Calculated properties

With TPSS, we obtain for 9R-BaGeO3 in R-3m a CBM effective mass of 0.32 m₀.